Calculated properties

Task: estimate the PBE result for Ti3Ni4Sb4 (I-42m, tetragonal).
Answer: calculated electronic band gap 0.6 eV

Task: estimate the evGW0 result for alpha-NaAlO2 (R-3m, rhombohedral).
Answer: calculated electronic band gap 8.8 eV

Q: What does r2SCAN give for CsSrF3 (Fd-3m)?
A: The calculated electronic band gap is 5.3 eV.

Task: estimate the DD-r²SCANH result for B4O5F2 (Cmc21).
Answer: calculated electronic band gap 13.5 eV

Q: What does HSE06 give for Rb2AsTe2 (P-1)?
A: The calculated electronic band gap is 2.2 eV.

Task: estimate the DD-r²SCANH with spin-orbit coupling result for BiAlO3 (Cm).
Answer: calculated electronic band gap 3.5 eV

Q: What does r2SCAN give for EuBO3 (P2_12_12_1, orthorhombic)?
A: The calculated electronic band gap is 0.3 eV.

Q: What does PBE give for Al2WO6 (P4_2/mnm, tetragonal)?
A: The calculated electronic band gap is 1.6 eV.

Q: What does r²SCAN+U give for MnTiO4 (P-42_1m, tetragonal)?
A: The calculated electronic band gap is 1.0 eV.

Task: estimate the r2SCAN result for V4MnRu4Sn (R-3m, rhombohedral).
Answer: calculated electronic band gap 0.0 eV

Q: What does r2SCAN give for Pd7Ga3 (C2/m, monoclinic)?
A: The calculated electronic band gap is 0.0 eV.

Task: estimate the r²SCAN+rVV10 result for Sn4Ge3As2Te7 (Cm, monoclinic).
Answer: calculated electronic band gap 0.0 eV

Q: What does r2SCAN give for Na3Li4Ca4Bi5 (I-4, tetragonal)?
A: The calculated electronic band gap is 1.6 eV.

Q: What does HSE06 give for RbAuBr3 (C2/m, monoclinic)?
A: The calculated electronic band gap is 0.8 eV.

Q: What does HSEsol give for K2CuBi (Cmcm)?
A: The calculated electronic band gap is 1.3 eV.

Q: What does r²SCAN+rVV10 give for KAuTe2 (P4/mbm, tetragonal) (no spin)?
A: The calculated electronic band gap is 0.8 eV.

Task: estimate the PBE result for D03 YMg3.
Answer: calculated electronic band gap 0.0 eV

Task: estimate the DD-r²SCANH with spin-orbit coupling result for NaAg2AlF6 (R-3, rhombohedral).
Answer: calculated electronic band gap 7.2 eV

Q: What does r²SCAN+D4 give for CNCl3 (Cmc2_1, orthorhombic)?
A: The calculated electronic band gap is 4.2 eV.

Task: estimate the HSE06 result for Cd2As3I (C2/c).
Answer: calculated electronic band gap 1.4 eV

Q: What does HSE06 with spin-orbit coupling give for Cs3AuC4 (R-3m, rhombohedral)?
A: The calculated electronic band gap is 3.8 eV.

Task: estimate the HSE06 result for TlOCl (Pmmn, orthorhombic).
Answer: calculated electronic band gap 1.7 eV

Q: What does HSE06 give for In2Po2Te (Imm2, orthorhombic)?
A: The calculated electronic band gap is 0.5 eV.

Q: What does r2SCAN give for NaTl3F6 (Fm-3m)?
A: The calculated electronic band gap is 4.0 eV.

Q: What does r2SCAN give for HfMnSi2 (Pbam)?
A: The calculated electronic band gap is 0.0 eV.

Task: estimate the HSE06 result for CuAu-ordered GaAlAs2 (P-4m2).
Answer: calculated electronic band gap 1.9 eV

Task: estimate the HSE06 result for ErCl3 (R-3c) (remark: 4f levels left out).
Answer: calculated electronic band gap 6.2 eV

Task: estimate the GW (G₀W₀@r²SCAN) result for IrSbTe (P2_13, cubic) (start: r²SCAN).
Answer: calculated electronic band gap 1.1 eV

Q: What does PBE give for SrCa3Cu (Cmcm, orthorhombic)?
A: The calculated electronic band gap is 0.0 eV.

Q: What does PBE0 give for B2SO6 (P43212)?
A: The calculated electronic band gap is 9.3 eV.

Task: estimate the HSE06+D3 result for Cu2WSe4 (I-42m, tetragonal).
Answer: calculated electronic band gap 1.9 eV

Q: What does PBE give for Rb2AgAsSe4 (Fddd, orthorhombic)?
A: The calculated electronic band gap is 0.8 eV.